| Formula | Functional | Remark | Harmonic free energy of adsorption at 10 Pa (200 °C) [eV] | Harmonic free energy of adsorption at 10 Pa (300 °C) [eV] | Harmonic free energy of adsorption at 10 Pa (400 °C) [eV] |
|---|---|---|---|---|---|
| c-C(CH2CH3)CH2CH2CHCHCH/Mo(111) | RPBE//rev-vdW-DF2 | the same calculation in rev-vdW-DF2 missed its lab check on binding energies | 0.61 | 0.91 | 1.21 |
| cyclo[C(CHCH3)CHCHCHCH] adsorbed on Ru(10-11) | optB88-vdW//rev-vdW-DF2 | the same calculation in rev-vdW-DF2 missed its lab check on binding energies | -2.31 | -2.01 | -1.71 |
| CH3Cl(ads) on TiN(100) with N/Ti termination | optB88-vdW//rev-vdW-DF2 | the same calculation in rev-vdW-DF2 missed its lab check on binding energies | 0.55 | 0.77 | 0.98 |
| CH3F adsorbed on the Si-terminated (112) surface of tetragonal WSi2 | r2SCAN+rVV10//rev-vdW-DF2 | the same calculation in rev-vdW-DF2 missed its lab check on binding energies | 0.74 | 0.92 | 1.10 |
| CH3C(O)NCH2 on Rh(111) | RPBE//rev-vdW-DF2 | the same calculation in rev-vdW-DF2 missed its lab check on binding energies | 0.40 | 0.71 | 1.01 |
| CoH(PF3)4(ads) on CoSi(100) with Co/Si termination | rev-vdW-DF2 | this method missed its lab check on binding energies | 0.62 | 0.89 | 1.17 |
| HI* on Si-terminated IrSi(011) (setting with b < a < c) | r2SCAN+rVV10//rev-vdW-DF2 | the same calculation in rev-vdW-DF2 missed its lab check on binding energies; some starts fell apart, so it may be short-lived | 0.58 | 0.80 | 1.01 |
| AlF(N(CH3)2)2 adsorbed on the mixed Al–Ir termination of IrAl(110) | rev-vdW-DF2 | this method missed its lab check on binding energies | -1.39 | -1.07 | -0.76 |
| adsorbed SiH3Cl on the Mo–Si-terminated t-MoSi2(110) surface (t = tetragonal) | r2SCAN+rVV10//rev-vdW-DF2 | the same calculation in rev-vdW-DF2 missed its lab check on binding energies | -0.43 | -0.18 | 0.06 |
| Al(C2H5)F2* on Al-terminated Al3Ta(110) | r2SCAN+rVV10//rev-vdW-DF2 | the same calculation in rev-vdW-DF2 missed its lab check on binding energies | -1.06 | -0.78 | -0.50 |
| SiH2F2* on Si-terminated Mo3Si(110) | RPBE//rev-vdW-DF2 | the same calculation in rev-vdW-DF2 missed its lab check on binding energies | 0.41 | 0.68 | 0.94 |
| Al(CH3CH(CH2)CH3)F2 adsorbed on Al-terminated RuAl(100) | r2SCAN+rVV10//rev-vdW-DF2 | the same calculation in rev-vdW-DF2 missed its lab check on binding energies | -1.45 | -1.16 | -0.88 |